{"compound": "β-GaAlO3", "system": "(100) face, 11.7 Å slab", "method": "PBE+D3", "remark": "doubtful: it includes the strain energy of another functional's geometry", "surface energy per unit area [J m⁻²]": 0.96}
{"compound": "Sn2F3I", "space_group": "Cmcm", "system": "(110) face, 12.2 Å slab", "method": "DFT (PBE)", "remark": "doubtful: it includes the strain energy of another functional's geometry", "surface energy per unit area [J m⁻²]": 0.08}
{"compound": "ordered InP0.4As0.2Sb0.4", "space_group": "Cm", "method": "PET-OMat-S (machine-learned potential)", "formation energy [eV/atom]": -0.16}
{"compound": "HfVO4", "space_group": "P21/c", "system": "(001) face, 15.3 Å slab", "method": "DFT (PBEsol)", "E_vac − EF [eV]": 4.25}
{"compound": "ordered Zr0.75Ti0.25PtSi", "space_group": "Pm", "method": "DFT (r2SCAN)", "remark": "doubtful: the average over energy may be far from the value at the Fermi level itself, and can even change the other way", "near-Fermi-level density of states (DOS, window half-width ≈ 0.4 eV) [states/eV per atom]": 0.288}
{"compound": "Al3P2As", "space_group": "P3m1", "system": "(11-20) face, 9.8 Å slab", "method": "DFT (PBEsol)", "surface energy per unit area [J m⁻²]": 0.91}
{"compound": "cuprite Cu2O", "system": "neutral hydrogen in an interstitial position, 24-site supercell", "method": "DFT (PBEsol)", "remark": "doubtful: the moment doesn't fit the electron count, so bands are partly filled on this k-mesh", "total magnetization of the cell [Bohr magnetons]": 0.777, "largest local magnetic moment (spin contribution) [Bohr magnetons]": 0.154}
{"compound": "YGa2", "space_group": "P6/mmm", "system": "neutral Y vacancy, 24-atom cell", "method": "RPBE", "near-Fermi-level density of states (DOS, window half-width ≈ 0.4 eV) [states/eV per atom]": 0.472}
{"compound": "Sc2YInAl2N6", "space_group": "P1", "system": "substitutional carbon on the nitrogen site (site 2 of 6), dopant: C, 16.7%", "method": "HSE03", "calculated widest band gap in the vicinity of the Fermi level [eV]": 2.111, "calculated HOMO-LUMO energy gap ΔEHL [eV]": 0.000}
{"compound": "CoPtSi2", "space_group": "Pmc21", "system": "(010) face, 5.9 Å slab", "method": "DFT (PBEsol)", "mean nearest-neighbour distance [Å]": 2.274, "slab thickness between the outermost nuclei [Å]": 4.644, "minimum nearest-neighbour distance [Å]": 2.243}
{"compound": "ordered In0.5Ga0.5S", "space_group": "R3m", "method": "DFT (PBEsol)", "harmonic average of the effective mass of holes over crystal directions [mₑ]": 0.328}
{"compound": "AlB2P3", "space_group": "P3m1", "system": "Si substituting for B (site 1 of 2), 1 in 8", "method": "DFT (PBE)", "calculated HOMO-LUMO energy gap ΔEHL [eV]": 0.000}